Calculated properties

Sr2MgAg3Ga4 (P-4m2) | r2SCAN | Im ε_inter at ħω = 0.5 eV 75 | Im ε_inter at ħω = 0.75 eV 41 | Im ε_inter at ħω = 1 eV 28 | Im ε_inter at ħω = 1.25 eV 21 | Im ε_inter at ħω = 1.5 eV 18 | Im ε_inter at ħω = 2 eV 9.1
Rh2SnSb (Pmn21) | r2SCAN | Im ε_inter at ħω = 3 eV 14 | Im ε_inter at ħω = 5 eV 12
TaRuPdPt (Pmmm) | r2SCAN | Im ε_inter at ħω = 3 eV 27 | Im ε_inter at ħω = 5 eV 11
TaW2Mo (Immm) | r2SCAN | Im ε_inter at ħω = 0.5 eV 35 | Im ε_inter at ħω = 0.75 eV 31 | Im ε_inter at ħω = 1 eV 34 | Im ε_inter at ħω = 1.25 eV 34 | Im ε_inter at ħω = 1.5 eV 31 | Im ε_inter at ħω = 2 eV 23
La3Pd2Pt2Ge4 (Immm) | r2SCAN | Im ε_inter at ħω = 3 eV 9.4 | Im ε_inter at ħω = 5 eV 8.6
La2Os2Ge2C (C2/m) | r2SCAN | Im ε_inter at ħω = 3 eV 14 | Im ε_inter at ħω = 5 eV 9.4
Y5TeS4 (C2/m) | r2SCAN | Im ε_inter at ħω = 0.5 eV 84 | Im ε_inter at ħω = 0.75 eV 33 | Im ε_inter at ħω = 1 eV 19 | Im ε_inter at ħω = 1.25 eV 9.8 | Im ε_inter at ħω = 1.5 eV 5.9 | Im ε_inter at ħω = 2 eV 3.4
Ag5Au6 (C2/m) | r2SCAN | Im ε_inter at ħω = 0.5 eV 109 | Im ε_inter at ħω = 0.75 eV 49 | Im ε_inter at ħω = 1 eV 25 | Im ε_inter at ħω = 1.25 eV 13 | Im ε_inter at ħω = 1.5 eV 7.9 | Im ε_inter at ħω = 2 eV 3.9